Simulation summary

* P4/nmm PbClF (001)/Fd3̄m Ge (100) heterointerface, lattice match 3: r²SCAN+rVV10 with HSE06 band edges valence offset (film less substrate) -3.48 eV, conduction offset (film less substrate) 0.138 eV
* F4̄3m ZnS (110)/F4̄3m SiGe (110) heterointerface: r²SCAN+rVV10 with HSE06 band edges valence offset (film less substrate) -2.05 eV, conduction offset (film less substrate) 0.343 eV
* Cr₃O₄Zn (101) surface in Cm, No. 8: DFT-r2SCAN surface energy 0.31 J/m²
* Tl/In₂AsP (001) Schottky contact: r²SCAN with HSE06 band edges (remark: this method failed a lab check: a barrier's change between two contacts on one III–V crystal; this method failed a lab check: a barrier's change between two nitrides or other such compounds on Si or Ge) electron barrier 0.138 eV, hole barrier 0.613 eV
* Fm-3m SrF2(110) on P-4m2 AlInP2(100) [zincblende (110)], fit 3: r²SCAN+rVV10 work of separation 0.623 J/m², shortest distance across 1.72 Å, interface dipole -1.59 eV
* Im3̄m Fe (111)/Fm3̄m Cs₂SnCl₆ (111) interface: r²SCAN+rVV10 with HSE06 band edges (remark: this method failed a lab check: a barrier's change between two metals on one substrate) electron barrier -0.163 eV, hole barrier 4.08 eV
* Fm3̄m LiCl (100) on Pna2₁ ZnCl₂ (100): r²SCAN+rVV10 work of separation 0.389 J/m², shortest distance across 2.32 Å, interface dipole -1.37 eV
* P4/mmm Ba2Nb5O9(001) on Fm-3m LiI(100): r²SCAN+rVV10 (remark: this method failed a lab check: work of separation) work of separation 0.847 J/m²
* P6₃/mmc Ti₃AlC₂ (0001)/Fd3̄m Si (100) interface: r²SCAN+rVV10 with HSE06 band edges (remark: this method failed a lab check: a barrier's change between two metals on one substrate) electron barrier 0.519 eV, hole barrier 0.597 eV
* P3̄m1 SiTe₂ (0001) on Fm3̄m NaH (100), lattice match 2: r²SCAN+rVV10 (remark: this method failed a lab check: work of separation) work of separation 0.252 J/m²
* Fm3̄m MgSe (100) on Ibam SiS₂ (010), lattice match 2: r²SCAN+rVV10 work of separation 0.385 J/m², shortest distance across 2.84 Å, interface dipole 0.698 eV
* W(110) on LaAlO3(10−10) (rhombohedral perovskite structure): r²SCAN+rVV10 (remark: this method failed a lab check: a work of adhesion's change between two substrates) work of separation 1.67 J/m², work of adhesion (at most twice the metal's surface energy) 1.67 J/m², contact angle 125 degrees
* Fm3̄m Al (110) on F4̄3m ZnSe (110): r²SCAN+rVV10 (remark: this method failed a lab check: work of separation) work of separation 0.755 J/m²
* Ti₅Ge₃/BeTe (001) Schottky contact: r²SCAN with HSE06 band edges (remark: this method failed a lab check: a barrier's change between two contacts on one III–V crystal; this method failed a lab check: a barrier's change between two nitrides or other such compounds on Si or Ge) electron barrier 1.88 eV, hole barrier 0.526 eV
* CaO₃Zr in R3̄, No. 148: DD-RSH-CAM with spin-orbit coupling calculated excess of the least direct gap over the band gap by DD-RSH-CAM 0.02 eV
* Zn0.5Cd0.5Se/Zn0.375Mg0.625Se on InP(001): HSE06 with spin–orbit coupling electron barrier from the first layer into the second 0.678 eV, hole barrier from the first layer into the second 0.480 eV, calculated first layer's gap 1.75 eV, calculated second layer's gap 2.91 eV